First-principles data

## YIn2Te4 in R-3m
DFT (r2SCAN) results
mean atomic volume: 36.8 Å³ per atom

## LaIr4In6 in P-6m2
DFT (r2SCAN) results
mean atomic volume: 20.4 Å³ per atom

## Y6SbS4 in Cmcm
DFT (r2SCAN) results
bulk modulus K: 85 GPa

## ordered In1.5Al0.5O3 in R-3
r2SCAN+rVV10 results
mean atomic volume: 11.7 Å³ per atom